DFT results

wurtzite zinc monoxide (space group P6_3mc), Rh_{Zn} defect, charge +2, spin 1/2, about Cs symmetry, nucleus: Zn with 4 O at 1.92 to 2.09 Å, 3.0 Å from the atom with the most spin, mean of 2 alike
functional: DFT-HSE06
quadrupole coupling constant of ⁶⁷Zn: 31.5 MHz
quadrupolar asymmetry parameter η_Q: 0.22
integrated spin magnetization in the atom's Voronoi volume: -0.001 electrons
p-orbital spin population in the atom's PAW sphere: -0.001 electrons